{"compound": "PbO2", "space_group": "Pnma, No. 62", "method": "r2SCAN+rVV10", "density [g/cc]": 10.08, "energy relative to competing phases [meV/atom]": 58, "cohesive energy (E_coh) [eV/atom]": 3.90, "electronic density of states at the Fermi level N(EF) [per eV per atom]": 0.01, "measured": "PbO2 (phase not stated): density = 9375 kg/m³ (tetragonal); PbO2 (rutile, P42/mnm): cohesive energy = 232.3 kcal/mol"}
{"compound": "famatinite-type Cu3AsSe4", "method": "DFT-r2SCAN", "density [g/cc]": 5.64, "energy relative to competing phases [meV/atom]": -7, "cohesive energy (E_coh) [eV/atom]": 3.28, "electronic density of states at the Fermi level N(EF) [per eV per atom]": 0.24, "measured": "density = 5.61 g/cm³"}
{"compound": "NdFeGe2", "space_group": "P21/m, No. 11", "method": "DFT (LDA)", "density [g/cc]": 8.14, "energy relative to competing phases [meV/atom]": -16, "electronic density of states at the Fermi level N(EF) [per eV per atom]": 0.39}
{"compound": "Fe2Ni", "space_group": "Cmcm, No. 63", "method": "DFT-r2SCAN", "density [g/cc]": 8.15, "energy relative to competing phases [meV/atom]": 37, "cohesive energy (E_coh) [eV/atom]": 4.70, "electronic density of states at the Fermi level N(EF) [per eV per atom]": 0.41}
{"compound": "Cu2CdSiTeS3", "space_group": "Cm, No. 8", "method": "r2SCAN+rVV10", "density [g/cc]": 4.90, "energy relative to competing phases [meV/atom]": 54, "cohesive energy (E_coh) [eV/atom]": 3.75}
{"compound": "Zr3C2S", "space_group": "P63/mmc, No. 194", "method": "DFT-r2SCAN", "density [g/cc]": 6.19, "energy relative to competing phases [meV/atom]": -7, "cohesive energy (E_coh) [eV/atom]": 7.25, "electronic density of states at the Fermi level N(EF) [per eV per atom]": 0.18}
{"compound": "TiPtSi", "space_group": "Pnma, No. 62", "method": "DFT-r2SCAN", "density [g/cc]": 10.17, "energy relative to competing phases [meV/atom]": -128, "cohesive energy (E_coh) [eV/atom]": 6.08, "electronic density of states at the Fermi level N(EF) [per eV per atom]": 0.14}
{"compound": "CuGa2O4", "space_group": "I41/amd, No. 141", "method": "r2SCAN+U", "density [g/cc]": 6.20, "energy relative to competing phases [meV/atom]": 51, "measured": "CuGa2O4 (spinel, Fd-3m): density = 6.17 g/cm³ (X-ray density)"}
{"compound": "Pd5B2", "space_group": "C2/c, No. 15", "method": "DFT-r2SCAN", "density [g/cc]": 10.58, "energy relative to competing phases [meV/atom]": 8, "cohesive energy (E_coh) [eV/atom]": 4.96, "electronic density of states at the Fermi level N(EF) [per eV per atom]": 0.31, "measured": "density = 10.684 g/cm³ (X-ray)"}
{"compound": "Bi2Ge2Se5", "space_group": "P-3m1, No. 164", "method": "r2SCAN+D4", "density [g/cc]": 6.70, "energy relative to competing phases [meV/atom]": 44}
{"compound": "AgIn3As2Te2", "space_group": "P-4m2, No. 115", "method": "r2SCAN+rVV10", "density [g/cc]": 5.80, "energy relative to competing phases [meV/atom]": 10, "cohesive energy (E_coh) [eV/atom]": 3.11}
{"compound": "AgAl3As2Te2", "space_group": "Fmm2", "method": "DFT-r2SCAN", "density [g/cc]": 4.65, "energy relative to competing phases [meV/atom]": 88, "cohesive energy (E_coh) [eV/atom]": 3.43}
{"compound": "Hf6C5", "space_group": "C2/m, No. 12", "method": "DFT-r2SCAN", "density [g/cc]": 12.51, "energy relative to competing phases [meV/atom]": -14, "cohesive energy (E_coh) [eV/atom]": 7.97, "electronic density of states at the Fermi level N(EF) [per eV per atom]": 0.21}
{"compound": "Tl2DyCl5", "space_group": "Pnma", "method": "r2SCAN+rVV10", "density [g/cc]": 5.77, "energy relative to competing phases [meV/atom]": -43}
{"compound": "TaNi5Cu2", "space_group": "I4/mmm, No. 139", "method": "DFT-r2SCAN", "density [g/cc]": 10.89, "energy relative to competing phases [meV/atom]": 22, "cohesive energy (E_coh) [eV/atom]": 5.02, "electronic density of states at the Fermi level N(EF) [per eV per atom]": 0.49}
{"compound": "CrB-type TaB", "method": "DFT-r2SCAN", "density [g/cc]": 14.19, "energy relative to competing phases [meV/atom]": -69, "cohesive energy (E_coh) [eV/atom]": 7.91, "electronic density of states at the Fermi level N(EF) [per eV per atom]": 0.20, "measured": "density = 14 g/cm³ (ceramic, listed as bulk density)"}